First-principles data

formula, symmetry, system, functional, remark, result
In6AlP2As5, Cm, "neutral In-on-P antisite (next to 4 In), 42-atom cell, from the pure elements", r2SCAN+D3(BJ)-ATM, -, formation energy E_f 2.61 eV
HfZr3CN3, P4mm, "(110) surface, 11.4 Å film", PET-OMat-S (machine-learned potential), -, surface energy γ 1.24 J/m^2
Au3Ag7Zn, P3, "neutral Au interstitial, 33-atom cell, from the pure elements", DFT (PBEsol), -, formation energy E_f -0.76 eV
Li2ZnSiS2Te2, C2, -, SOGGA, -, formation energy from the elements -0.69 eV per atom
Cd11RuTe12, C2, -, DFT (r2SCAN), -, calculated HOMO-LUMO gap 0.000 eV
intermetallic YZn2Ga, -, "(10-10)-oriented film, approximately 7 Å thick, indexed in the ordered unit cell, with Gd on the outermost Y sites", hybrid DFT (HSE06), -, electron work function 2.85 eV
lithium hexachlorohafnate (Li2HfCl6), -, "Br(Cl) defect in a sheet, 1 in every 24 substituted", DFT (r2SCAN), -, E_vac − E_CBM 3.76 eV
C15 TiCo2, -, "Ag(Ti) defect, 1 in every 16 substituted", DFT (r2SCAN), -, D(E) averaged from about 0.4 eV below to about 0.4 eV above E_F 1.295 states/eV per atom
rubidium lithium zinc oxide RbLiZnO2, C2/m, "(110)-oriented surface, 12.7 Å thick", hybrid DFT (HSE06), -, calculated bandgap 2.91 eV
rhombohedral barium metatitanate, -, "Mg(Ba) defect, 1 in every 9 substituted", DFT (r2SCAN), doubtful: the result may have an error that comes from the set-up or the analysis, mean distance between the dopant and its 12 nearest neighbours 2.776 angstrom
LiMn3S4F2, P-3m1, "Cl substituting for S (3-fold site), 1 in 12", r2SCAN+rVV10, doubtful: it includes the strain energy of another functional's geometry, substitutional energy -0.56 eV
strontium calcium indium germanide SrCa2In2Ge, Cmcm, "neutral Vac(In) defect, vs. pure elements, 36 atoms/cell", hybrid DFT (HSE06), doubtful: it includes the strain energy of another functional's geometry, formation energy E_f 1.41 eV